DFT results

According to MACE-MPA-0+D3(BJ) (machine-learned potential), CsLiNb2O6 [R3] has a shear modulus (Hill average) of 21.01 GPa, a Young's modulus (Hill average) of 55.16 GPa, an elastic constant C11 of 141.9 GPa, an elastic constant C12 of 63.74 GPa, an elastic constant C13 of 16.31 GPa and an elastic constant C33 of 48.63 GPa. At the PET-MAD-S 1.6+D3(BJ) (machine-learned potential) level, Rb2BaZnF6 [P4/mmm] shows a shear modulus (Hill average) of 15.56 GPa, a Young's modulus (Hill average) of 41.62 GPa, an elastic constant C11 of 95.61 GPa, an elastic constant C12 of 17.57 GPa, an elastic constant C13 of 15.59 GPa and an elastic constant C33 of 94.66 GPa. According to PET-OMat-S (machine-learned potential), ZrNbN2 [P-3m1] has a shear modulus (Hill average) of 123.0 GPa, a Young's modulus (Hill average) of 316.5 GPa, an elastic constant C11 of 383.3 GPa, an elastic constant C12 of 129.9 GPa, an elastic constant C13 of 185.2 GPa and an elastic constant C33 of 495.7 GPa. At the PET-MAD-S 1.6 (machine-learned potential) level, Ge7Si3 [R3m] shows a shear modulus (Hill average) of 42.69 GPa and a Young's modulus (Hill average) of 106.8 GPa. According to PET-OMAD-S (machine-learned potential), LiGaC [F-43m] has a shear modulus (Hill average) of 118.3 GPa, a Young's modulus (Hill average) of 270.9 GPa, an elastic constant C11 of 325.9 GPa, an elastic constant C12 of 27.62 GPa, an elastic constant C44 of 101.3 GPa and a Poisson's ratio (Hill average) of 0.145. According to PET-MAD-S 1.6 (machine-learned potential), In7P4As3 [Cm] has a shear modulus (Hill average) of 27.44 GPa and a Young's modulus (Hill average) of 71.56 GPa. At the PET-OMat-S (machine-learned potential) level, GeSb [Fm-3m] shows a shear modulus (Hill average) of 19.42 GPa, a Young's modulus (Hill average) of 53.06 GPa, an elastic constant C11 of 125.5 GPa, an elastic constant C12 of 36.09 GPa, an elastic constant C44 of 10.25 GPa and a Poisson's ratio (Hill average) of 0.366. At the PBEsol level, YSc2In2N5 [Imm2] shows a shear modulus (Hill average) of 112.2 GPa, a Young's modulus (Hill average) of 280.7 GPa, a Poisson's ratio (Hill average) of 0.250, a longitudinal speed of sound in a polycrystal of 7.238 km/s and a transverse speed of sound in a polycrystal of 4.177 km/s. At the PET-OMat-S (machine-learned potential) level, RuCuAl [Imma] shows a shear modulus (Hill average) of 57.68 GPa, a Young's modulus (Hill average) of 155.3 GPa, a Poisson's ratio (Hill average) of 0.346, a longitudinal speed of sound in a polycrystal of 5.734 km/s, a transverse speed of sound in a polycrystal of 2.780 km/s and an elastic Debye temperature of 384.0 K. At the PET-MAD-S 1.6 (machine-learned potential) level, Sc4InN5 [R-3m] shows a shear modulus (Hill average) of 143.6 GPa, a Young's modulus (Hill average) of 346.4 GPa, an elastic constant C11 of 408.1 GPa, an elastic constant C12 of 97.37 GPa, an elastic constant C13 of 87.56 GPa and an elastic constant C33 of 407.9 GPa. According to Stillinger-Weber (force field), Cd2Hg6S7Se [Cm] has a shear modulus (Hill average) of 27.08 GPa, a Young's modulus (Hill average) of 71.23 GPa, a Poisson's ratio (Hill average) of 0.315, a longitudinal speed of sound in a polycrystal of 3.768 km/s, a transverse speed of sound in a polycrystal of 1.956 km/s and an elastic Debye temperature of 221.8 K. At the PET-OMat-S (machine-learned potential) level, MnCoPd2 [Pmmm] shows a shear modulus (Hill average) of 63.43 GPa, a Young's modulus (Hill average) of 163.6 GPa and a highest zone-centre vibration of the computed cell of 255.9 cm⁻¹.